Calculated properties

When a Ga atom (bonded to 4 O; 3.61 Å from the defect) at an O vacancy (charge 0; the missing O was bonded to 2 Ga and 2 Zn; nearest metals Ga at 1.5 Å, Ga at 1.7 Å, Zn at 2.5 Å, Zn at 2.6 Å and Ga at 3.3 Å) in a-Ga-Zn-O (cation ratio Ga:Zn = 5:1) is calculated with r2SCAN meta-GGA (remark: such values missed their lab check; a learned potential made the glass), the ⁷¹Ga quadrupolar coupling constant C_Q is 9.4 MHz and the asymmetry parameter of the nuclear quadrupole interaction is 0.84.

When a Ga atom (bonded to 4 O; 2.66 Å from the defect) at an O vacancy (charge 0; the missing O was bonded to 3 Ga; nearest metals Ga at 1.5 Å, Ga at 1.7 Å, Ga at 2.7 Å, Zn at 3.1 Å and Zn at 3.2 Å) in a-Ga-Zn-O (cation ratio Ga:Zn = 1:1) is calculated with HSE06 on r2SCAN geometries (remark: such values missed their lab check; a learned potential made the glass), the ⁷¹Ga quadrupolar coupling constant C_Q is 20.9 MHz.

When a Ga atom (bonded to 4 O; 3.13 Å from the defect) at an O vacancy (charge 0; the missing O was bonded to 1 In and 2 Ga; nearest metals Ga at 1.3 Å, Ga at 1.7 Å, In at 2.5 Å, Ga at 3.1 Å and Ga at 3.4 Å) in amorphous In-Ga-Zn oxide (In:Ga:Zn = 1:4:1) is calculated with HSE06 on r2SCAN geometries (remark: such values missed their lab check; a learned potential made the glass), the ⁷¹Ga quadrupolar coupling constant C_Q is -15.0 MHz.

We ran HSE06 on r2SCAN geometries on a Ga atom (bonded to 4 O; 3.09 Å from the defect) at interstitial H (charge -1; as a hydroxyl; nearest metals Zn at 2.3 Å, Zn at 2.6 Å, Zn at 2.6 Å, In at 2.7 Å and Ga at 3.0 Å) in In-Ga-Zn oxide (amorphous, 5:1:3 metal atomic ratio) (remark: such values missed their lab check; a learned potential made the glass; it may ionize in a larger cell; metals trap two of the electrons, and in HSE06 such forms are almost never as stable as charge +1) and found that its ⁷¹Ga quadrupolar coupling constant C_Q is 15.6 MHz.

When a Ga atom (bonded to 4 O; 2.98 Å from the defect) at interstitial H (charge -1; as a hydroxyl; nearest metals Zn at 2.5 Å, Ga at 2.5 Å, In at 2.7 Å, In at 2.8 Å and Ga at 3.0 Å) in In-Ga-Zn oxide (amorphous, 3:2:1 metal atomic ratio) is calculated with r2SCAN meta-GGA (remark: such values missed their lab check; a learned potential made the glass; metals trap two of the electrons, and in HSE06 such forms are almost never as stable as charge +1), the ⁷¹Ga quadrupolar coupling constant C_Q is -14.6 MHz and the asymmetry parameter of the nuclear quadrupole interaction is 0.52.

When a Ga atom (bonded to 4 O; 3.07 Å from the defect) at interstitial H (charge +1; as a hydroxyl; nearest metals Ga at 2.4 Å, Ga at 2.5 Å, In at 2.5 Å, In at 2.6 Å and Ga at 3.1 Å) in a-In-Ga-O (cation ratio In:Ga = 1:1) is calculated with LAK on r2SCAN geometries (remark: such values missed their lab check; a learned potential made the glass), the ⁷¹Ga quadrupolar coupling constant C_Q is 25.1 MHz.

We ran HSE06 on r2SCAN geometries on a Ga atom (bonded to 4 O; to 5 O without the defect; 2.44 Å from the defect) at an O vacancy holding one H (charge +1; as H on metal; the missing O was bonded to 1 In and 2 Ga; nearest metals Ga at 2.0 Å, In at 2.0 Å, Ga at 2.4 Å, Ga at 3.5 Å and Zn at 3.5 Å) in In-Ga-Zn oxide (amorphous, 2:3:1 metal atomic ratio) (remark: such values missed their lab check; a learned potential made the glass; the sign means little, as η is near 1) and found that its ⁷¹Ga quadrupolar coupling constant C_Q is 14.3 MHz.

When a Ga atom (bonded to 4 O; 2.38 Å from the defect) at interstitial H (charge -1; as H on metal; nearest metals Ga at 1.6 Å, Ga at 2.0 Å, Ga at 2.4 Å, In at 3.1 Å and Ga at 3.2 Å) in a-In-Ga-O (cation ratio In:Ga = 1:5) is calculated with LAK on r2SCAN geometries (remark: such values missed their lab check; a learned potential made the glass; usually not the lowest form at this charge; the sign means little, as η is near 1), the ⁷¹Ga quadrupolar coupling constant C_Q is 18.3 MHz.

We ran LAK on r2SCAN geometries on a Ga atom (bonded to 4 O; 3.77 Å from the defect) at interstitial H (charge -1; as H on metal; nearest metals In at 1.8 Å, Zn at 2.0 Å, In at 2.8 Å, Ga at 2.9 Å and Zn at 3.2 Å) in In-Ga-Zn oxide (amorphous, 1:3:2 metal atomic ratio) (remark: such values missed their lab check; a learned potential made the glass; usually not the lowest form at this charge) and found that its ⁷¹Ga quadrupolar coupling constant C_Q is 20.4 MHz.

We ran LAK on r2SCAN geometries on a Ga atom (bonded to 4 O; 2.88 Å from the defect) at interstitial H (charge +1; as a hydroxyl; nearest metals Zn at 2.4 Å, In at 2.5 Å, Ga at 2.6 Å, Ga at 2.9 Å and In at 2.9 Å) in In-Ga-Zn oxide (amorphous, 3:1:2 metal atomic ratio) (remark: such values missed their lab check; a learned potential made the glass; includes a lasting rearrangement of the glass) and found that its ⁷¹Ga quadrupolar coupling constant C_Q is -13.7 MHz.

We ran HSE06 on r2SCAN geometries on a Ga atom (bonded to 4 O; 3.26 Å from the defect) at interstitial H (charge -1; as H on metal; nearest metals Zn at 1.8 Å, In at 1.9 Å, Zn at 2.9 Å, Ga at 3.0 Å and Zn at 3.2 Å) in In-Ga-Zn oxide (amorphous, 1:1:2 metal atomic ratio) (remark: such values missed their lab check; a learned potential made the glass; usually not the lowest form at this charge) and found that its ⁷¹Ga quadrupolar coupling constant C_Q is 11.7 MHz.

We ran HSE06 on r2SCAN geometries on a Ga atom (bonded to 5 O; 2.91 Å from the defect) at interstitial H (charge -1; as a hydroxyl; nearest metals Ga at 2.4 Å, Zn at 2.6 Å, Zn at 2.6 Å, In at 2.8 Å and Ga at 2.9 Å) in In-Ga-Zn oxide (amorphous, 2:2:1 metal atomic ratio) (remark: such values missed their lab check; a learned potential made the glass; it may ionize in a larger cell; metals trap two of the electrons, and in HSE06 such forms are almost never as stable as charge +1) and found that its ⁷¹Ga quadrupolar coupling constant C_Q is -10.2 MHz.